We ran MS-PBEl on Ga3AsS2 (space group Immm, No. 71) and found that its density of states within about 0.2 eV of the Fermi energy is 0.252 states/eV per atom. When La3YO (space group Pm-3m, No. 221) (at 2 GPa) is calculated with AM05+SOC, the density of states within about 0.2 eV of the Fermi energy is 0.858 states/eV per atom. We ran DFT (PBEsol) on Cu5Sn (space group R32) and found that its density of states within about 0.2 eV of the Fermi energy is 0.279 states/eV per atom. We ran BEEF-vdW on Ca4SnAs (space group P4/mmm, No. 123) and found that its density of states within about 0.2 eV of the Fermi energy is 0.471 states/eV per atom. We ran optB88-vdW on NbW2 (space group Fd-3m, No. 227) and found that its density of states within about 0.2 eV of the Fermi energy is 1.187 states/eV per atom. When ScTiP2 (space group R-3m, No. 166) is calculated with DFT (LDA), the density of states within about 0.2 eV of the Fermi energy is 0.532 states/eV per atom and the average Fermi velocity is 4.198 10⁵ m/s. We ran optB88-vdW on TiWCoCu (space group Pmmm) (+2% uniaxial strain along [001], other dimensions held) and found that its density of states within about 0.2 eV of the Fermi energy is 0.954 states/eV per atom and its average Fermi velocity is 3.617 10⁵ m/s. When ε-Ti2N is calculated with DFT (LDA), the density of states within about 0.2 eV of the Fermi energy is 0.475 states/eV per atom. When Sc3RhNi2 (space group P4/mmm, No. 123) is calculated with vdW-DF3-opt2, the density of states within about 0.2 eV of the Fermi energy is 0.589 states/eV per atom. When Ti2AlCu (space group P4/mmm, No. 123) is calculated with N12, the density of states within about 0.2 eV of the Fermi energy is 1.216 states/eV per atom and the average Fermi velocity is 2.844 10⁵ m/s. We ran DFT (PBEsol) on CaAl (space group Cmcm, No. 63) and found that its density of states within about 0.2 eV of the Fermi energy is 0.543 states/eV per atom, its average Fermi velocity is 5.550 10⁵ m/s, its G_Hill is 26.10 GPa, its Young's modulus (Voigt–Reuss–Hill average) is 63.51 GPa, its VRH Poisson's ratio is 0.217 and its longitudinal wave velocity of the polycrystalline aggregate is 5.812 km s⁻¹. We ran DFT (PBEsol) on Mg2ScPd3 (space group P4/mmm, No. 123) (+3% uniaxial strain along [110]) and found that its density of states within about 0.2 eV of the Fermi energy is 0.387 states/eV per atom and its uniaxial stress σ (positive in tension) is 2.930 GPa. When PdAl2 (space group Fm-3m, No. 225) (+1.2% biaxial strain in the (001) plane) is calculated with optB88-vdW, the density of states within about 0.2 eV of the Fermi energy is 0.397 states/eV per atom, the average Fermi velocity is 10.46 10⁵ m/s, the strain energy per atom is 2.002 meV per atom and the mean in-plane normal stress in the tension-positive convention is 1.490 GPa. We ran hybrid DFT (HSE06) on CrB-type NiB (+2.25% shear strain between [100] and [010]) and found that its density of states within about 0.2 eV of the Fermi energy is 0.191 states/eV per atom, its average Fermi velocity is 6.683 10⁵ m/s, its strain energy per atom is 1.828 meV per atom and its shear stress τ is 3.282 GPa. When Cd2Si (space group Fm-3m, No. 225) is calculated with HISS, the density of states within about 0.2 eV of the Fermi energy is 0.140 states/eV per atom, the G_Hill is 28.20 GPa, the Young's modulus (Voigt–Reuss–Hill average) is 73.81 GPa, the elastic stiffness c11 is 97.63 GPa, the elastic stiffness c12 is 47.57 GPa and the elastic stiffness c44 is 30.54 GPa. We ran DFT (PBEsol) on V2CP MAX phase (space group P6_3/mmc, No. 194) and found that its density of states within about 0.2 eV of the Fermi energy is 0.438 states/eV per atom.